First-principles data

Within r2SCAN0, Sr6SnPbNF (F-43m) is found to have a computed lowest direct bandgap of 1.132 eV.

PSF3 (Pmn21) (at 1.5 GPa) was studied in DD-PBE0, where its computed lowest direct bandgap equals 8.649 eV.

ordered Cd0.5Mg0.5S0.5Se0.5 (Pmm2) was studied in GW (G₀W₀@r2SCAN), where its computed lowest direct bandgap equals 3.045 eV.

GaAl2N2P (Cm) (-1.2% biaxial strain in the (100) plane) was studied in hybrid DFT (HSE06), where its computed lowest direct bandgap equals 0.740 eV.

Within hybrid DFT (HSE06), CaZnO2 (Cmcm) is found to have a computed lowest direct bandgap of 3.885 eV.

Within hybrid DFT (HSE06), SrPtH4 (Immm) (on the lattice of CaPtH4) is found to have a computed lowest direct bandgap of 2.648 eV.

Li2YBiTe4 (P2/m) was studied in GW (G₀W₀@r2SCAN), where its computed lowest direct bandgap equals 2.243 eV.

Within hybrid DFT (HSE06), Be4SeO7 (F-43m) is found to have a computed lowest direct bandgap of 1.992 eV.

Within hybrid DFT (HSE06), Si13C (I-4m2) (using the Ge13C cell parameters) is found to have a computed lowest direct bandgap of 0.614 eV.

RbAlPH (P6_3mc) was studied in B3LYP+SOC, where its computed lowest direct bandgap equals 3.732 eV, its isotropic shear modulus μ (Hill approximation) equals 26.22 GPa, its aggregate Young's modulus Y (VRH) equals 64.12 GPa, its C11 equals 89.14 GPa, its C12 equals 28.45 GPa and its C13 equals 16.59 GPa.

Within DD-RSH-CAM+SOC, MgY2O4 (Fd-3m) is found to have a computed lowest direct bandgap of 7.167 eV.

Within DFT-LDA, RuSbS (P21/c) is found to have a computed lowest direct bandgap of 1.128 eV.